Calculated properties

formula; system; functional; remark; result
outward N diffusion step at the Ti5Si3(0001) surface terminated by Si and Ti; N_sub → N_ads between lowest-energy sites, starting depth ≤ 2.15 Å, weakest-bound of 2 adatoms per cell (4.2 nm⁻²), the rest coadsorbed; rev-vdW-DF2 + harmonic transition-state theory; "not checked against measurements; a whole plane shifted sideways, so it may depend on the slab's size; a lower route may have been missed; rough, as the saddle is mainly a motion of other atoms"; "log10 of the rate constant in s⁻¹ (200 °C) -19.1; log10 of the rate constant in s⁻¹ (300 °C) -13.5; log10 of the rate constant in s⁻¹ (400 °C) -9.5"
F diffusion into the Si/Ti-terminated TiSi(210) surface; axes b < c < a, the most weakly bound atom of an adsorbed layer of 5.1 F atoms/nm² (5 per cell), with the others left on the surface, from its most stable site up to 2.15 Å deep to that 2.15 to 4.3 Å deep; r2SCAN+rVV10 + harmonic transition-state theory on rescaled rev-vdW-DF2 geometries and vibrations; not checked against measurements; "log10 of the rate constant in s⁻¹ (200 °C) -5.0; log10 of the rate constant in s⁻¹ (300 °C) -1.9; log10 of the rate constant in s⁻¹ (400 °C) 0.3"
near-surface diffusion of atomic N into the Cu(110) slab; N coverage 1.8 atoms/nm², from the most stable surface site to the most stable subsurface site up to 2.15 Å deep; r2SCAN+rVV10 + harmonic transition-state theory on rescaled rev-vdW-DF2 geometries and vibrations; the same calculation in rev-vdW-DF2 missed its lab check; "log10 of the rate constant in s⁻¹ (200 °C) 4.8; log10 of the rate constant in s⁻¹ (300 °C) 6.2; log10 of the rate constant in s⁻¹ (400 °C) 7.2"
near-surface diffusion of atomic B into the W(100) slab; B coverage 1.2 atoms/nm², from the most stable surface site to the most stable subsurface site up to 2.15 Å deep; r2SCAN+rVV10 + harmonic transition-state theory on rescaled rev-vdW-DF2 geometries and vibrations; "not checked against measurements; the saddle leads to a state with a displaced host atom"; "log10 of the rate constant in s⁻¹ (200 °C) -14.0; log10 of the rate constant in s⁻¹ (300 °C) -9.2; log10 of the rate constant in s⁻¹ (400 °C) -5.8"
inward diffusion of N at the stepped Mo(321) surface; the most weakly bound atom of an adsorbed layer of 5.4 N atoms/nm² (3 per cell), with the others left on the surface, from its most stable site up to 2.15 Å deep to that 2.15 to 4.3 Å deep; rev-vdW-DF2 + harmonic transition-state theory; not checked against measurements; "log10 of the rate constant in s⁻¹ (200 °C) -4.1; log10 of the rate constant in s⁻¹ (300 °C) -1.1; log10 of the rate constant in s⁻¹ (400 °C) 1.0"
hybrid organosilica glass (SiCOH) with CH2 substituted for one in four bridging oxygens (simulation cell Si32C16O48H32); reaction Si-C + HBr → Si-Br + H-C of one molecule with one Si-C bond, for one 1.87 Å Si–C bond selected for low product energy, attacked Si coordinated by 2 O and 2 C, leaving C by 2 H and 2 Si, at 103°, 114° and 116° to the breaking bond; transition-state theory on r2SCAN+rVV10; "not checked against measurements; the glass is a bond-switching model; other bonds change too; may be several orders of magnitude too high; no tunnelling or back reaction"; "log10 of the rate constant in s⁻¹ (once the molecule is beside the bond, 25 °C) -44.6; log10 of the rate per bond in s⁻¹ (in equilibrium with the gas at 1 bar, 25 °C) -45.6"
B out-diffusion at the Ni-terminated δ-Ni2Si(100) surface; b<a<c axes, B at 1.9 atoms per nm², from the minimum-energy site in the 0–2.15 Å depth range to the minimum-energy site at the surface; RPBE + harmonic transition-state theory on rescaled rev-vdW-DF2 geometries and vibrations; not checked against measurements; "log10 of the rate constant in s⁻¹ (200 °C) 0.5; log10 of the rate constant in s⁻¹ (300 °C) 2.7; log10 of the rate constant in s⁻¹ (400 °C) 4.1"
N migration toward the surface in a ferromagnetic Ni(111) slab; initial state: most stable subsurface site down to 2.15 Å, final state: most stable surface site, 2.1 N atoms nm⁻²; r2SCAN+rVV10 + harmonic transition-state theory on rescaled rev-vdW-DF2 geometries and vibrations; the same calculation in rev-vdW-DF2 missed its lab check; "log10 of the rate constant in s⁻¹ (200 °C) 8.0; log10 of the rate constant in s⁻¹ (300 °C) 8.9; log10 of the rate constant in s⁻¹ (400 °C) 9.5"
InGaZnO4 in non-crystalline form; reaction Ga-O + NH3 → Ga-NH2 + H-O of one molecule with one Ga-O bond, local environment of one typical 1.84 Å bond: 4 O around the attacked Ga, 2 Ga and 1 Zn around the leaving O, whose remaining bonds make 115° and 122° with that bond; transition-state theory on r2SCAN+rVV10; "not checked against measurements; a learned potential made the glass; other bonds change too; the search is unsure in glasses with a metal; includes the molecule's move from another atom, where it may react more easily; the attacked bond doesn't fully break; no tunnelling or back reaction"; "log10 of the rate constant in s⁻¹ (once the molecule is beside the bond, 400 °C) 6.8; log10 of the rate constant in s⁻¹ (once the molecule is beside the bond, 900 °C) 9.6"
B diffusion into the Co/Si-terminated CoSi2(110) surface; B coverage 1.2 atoms/nm², from the most stable surface site to the most stable subsurface site up to 2.15 Å deep; r2SCAN+rVV10 + harmonic transition-state theory on rescaled rev-vdW-DF2 geometries and vibrations; not checked against measurements; "log10 of the rate constant in s⁻¹ (200 °C) 7.3; log10 of the rate constant in s⁻¹ (300 °C) 8.3; log10 of the rate constant in s⁻¹ (400 °C) 9.0"
inward diffusion of H at the Mo/Si-terminated tetragonal MoSi2(110) surface; 1.9 H atoms/nm², from its most stable site up to 2.15 Å deep to that 2.15 to 4.3 Å deep, no tunneling; BEEF-vdW + harmonic transition-state theory on rescaled rev-vdW-DF2 geometries and vibrations; not checked against measurements; "log10 of the rate constant in s⁻¹ (200 °C) 6.6; log10 of the rate constant in s⁻¹ (300 °C) 7.8; log10 of the rate constant in s⁻¹ (400 °C) 8.6"
nitrogen diffusion from below toward the Rh(100) surface; θ_N = 10.4 nm⁻² (6 atoms/cell), least-bound atom, IS: lowest minimum at depth 2.15–4.3 Å, FS: lowest subsurface minimum at depth ≤ 2.15 Å, rest of the adlayer still adsorbed; rev-vdW-DF2 + harmonic transition-state theory; "not checked against measurements; a whole plane shifted sideways, so it may depend on the slab's size"; "log10 of the rate constant in s⁻¹ (200 °C) 5.3; log10 of the rate constant in s⁻¹ (300 °C) 6.6; log10 of the rate constant in s⁻¹ (400 °C) 7.5"
SnO2 in non-crystalline form; reaction Sn-O + HBr → Sn-Br + H-O of one molecule with one Sn-O bond, one representative bond, d(Sn–O) = 2.05 Å, forming ∠Sn–O–Sn = 102° and 130°, attacked Sn bound to 6 O, leaving O to 3 Sn; transition-state theory on r2SCAN+rVV10; "not checked against measurements; a learned potential made the glass; other bonds change too; the search is unsure in glasses with a metal; no tunnelling or back reaction"; "log10 of the rate constant in s⁻¹ (once the molecule is beside the bond, 400 °C) 12.6; log10 of the rate constant in s⁻¹ (once the molecule is beside the bond, 900 °C) 12.9"
hydrogenated a-Si containing 10 atomic percent hydrogen (represented by H12Si108); reaction Si-H + NH3 → Si-NH2 + H2 of one molecule with one Si-H bond, d(Si–H) = 1.5 Å, site selected for a low-lying TS, Si attacked (Si–H 1.50 Å, Si–Si 2.35, 2.36, 2.38 Å), H leaving (bonded to 1 Si); transition-state theory on r2SCAN+rVV10; "not checked against measurements; a learned potential made the glass; other bonds change too; may be several orders of magnitude too high; the highest of 2 saddles; includes the molecule's move from another atom, where it may react more easily; rough, as the saddle's unstable mode wasn't resolved; no tunnelling or back reaction"; log10 of the rate constant in s⁻¹ (once the molecule is beside the bond, 25 °C) -20.6
inward diffusion of H at the Al-terminated NiAl(100) surface; 1.5 H atoms/nm², from its most stable site up to 2.15 Å deep to that 2.15 to 4.3 Å deep, no tunneling; r2SCAN+rVV10 + harmonic transition-state theory on rescaled rev-vdW-DF2 geometries and vibrations; not checked against measurements; "log10 of the rate constant in s⁻¹ (200 °C) 7.9; log10 of the rate constant in s⁻¹ (300 °C) 8.8; log10 of the rate constant in s⁻¹ (400 °C) 9.5"
outward diffusive transport of nitrogen at the stepped (10-15)-oriented Ru surface; θ_N = 9.9 nm⁻² (10 atoms/cell), least-bound atom, IS: lowest minimum at depth 2.15–4.3 Å, FS: lowest subsurface minimum at depth ≤ 2.15 Å, rest of the adlayer still adsorbed; rev-vdW-DF2 + harmonic transition-state theory; not checked against measurements; "log10 of the rate constant in s⁻¹ (200 °C) 1.4; log10 of the rate constant in s⁻¹ (300 °C) 3.4; log10 of the rate constant in s⁻¹ (400 °C) 4.8"
inward diffusion of Cl at the Si-terminated TaSi2(10-12) surface; 1.0 Cl atoms/nm², from its most stable site on the surface to that up to 2.15 Å deep; BEEF-vdW + harmonic transition-state theory on rescaled rev-vdW-DF2 geometries and vibrations; "not checked against measurements; a host atom moved far off its site; the saddle leads to a state with a displaced host atom"; "log10 of the rate constant in s⁻¹ (200 °C) -63.0; log10 of the rate constant in s⁻¹ (300 °C) -49.8; log10 of the rate constant in s⁻¹ (400 °C) -40.6"